DFT results

With DFT-r2SCAN, we obtain for O vacancy near the amorphous Al2O3/amorphous SiO2 interface (z = 2.6 Å into amorphous Al2O3, with z = 0 at interface 1) (remark: one site in one model; the same calculation in HSE06 missed its lab check) a defect level (+1/0) above EV of a-Al2O3 of 3.11 eV.